compound, space group, case, method, remark, result
PbHfZr₂Si₂O₁₂, "C2, #5", -, DFT (PBE), doubtful: the cell and its end members may not have kept one structure, mixing enthalpy with respect to P2 ZrHfSiO₆ and P2 ZrPbSiO₆ 0.522 meV atom⁻¹
GaIn3As4, R3m, "(11-20) surface, 6.5 Å film", DFT (PBE), -, ionization potential 4.9 eV
L12 In₃Sc, -, "(1 1 1) slab, 10.3 Å film", DFT (PBEsol), -, vacuum work function 4.1 eV
VTl₂CS, "P-6m2, #187", "(11-20) slab, 3.4 Å film", r2SCAN+rVV10, doubtful, largest on-site spin moment 1.302 μB